First-principles data

C dangling bond (backed by three Si, a C adatom over a second-layer C) with added H near the interface of nitrided SiO2 on the polar faces of 4H-SiC, 0.4 Å inside the nitrided a-SiO2 layer from interface 1, the (0001) Si face of 4H-SiC by HISS (remark: one site in one model; a lower structure may be missing; the defect moves or rebonds away from this site; the same calculation in HSE06 missed its lab check) → +1/0 trap level above the valence band edge of 4H-SiC 0.60 eV